Computed values

Within r2SCAN+rVV10, benzaldehyde adsorbed on Ru(0001), with a quarter layer of O in hcp hollows (2×2) (adsorbed without dissociation, 0.99/nm²) (remark: not checked against measurements; a bond of the surface opens) is found to have an adsorbate binding energy E<sub>b</sub> (more negative = stronger binding) of -1.89 eV.
An inhibitor layer of pivalic acid (bound by tBuCOOH → C5H9O* + O* + ½ H2) on clean Mo(110) (1.54 nm² surface unit cell) was studied in RPBE//r2SCAN+rVV10 (remark: r2SCAN+rVV10 missed its lab check on layers' densities and losses; the first product reacted further), where its saturation coverage θ<sub>sat</sub> (filled until no sites remain or further molecules gain over 2.0 eV less than the first) equals 2.6 molecules per nm².
Within r2SCAN+rVV10, the reaction O-SiH(NMe2)2* + OH → O-Si(NMe2)2(OH)* + H (ligand's substitution by a radical; following O-H* + SiH(NMe2)3 → O-SiH(NMe2)2* + HNMe2; the grafted Si is bonded to one O of the surface) on OH-terminated α-cristobalite SiO<sub>2</sub>(101), 4.9 single SiOH/nm² (surface cell area 1.63 nm²) (remark: not checked against measurements; the surface has already gained unpaired spins) is found to have an E<sub>ads</sub> before reaction (negative = bound) of -1.78 eV.
The reaction O-H* + SiMe3(NMe2) → O-SiMe3* + HNMe2 (first ligand exchange) on monoclinic HfO<sub>2</sub>(001) with a bridging hydroxyl coverage of 7.6 OH/nm² (surface cell area 1.06 nm²) was studied in RPBE//r2SCAN+rVV10 (remark: r2SCAN+rVV10 missed its lab check on barriers), where its activation barrier from the adsorbed state equals 1.45 eV, its ΔE<sub>TS</sub> with reactants at infinite separation as reference equals 1.66 eV, its E<sub>b</sub>,rev referenced to the adsorbed products equals 1.77 eV and its max(E<sub>j</sub> − E<sub>i</sub>) over all states i and later states j of the reaction path, including the desorbed state equals 1.66 eV.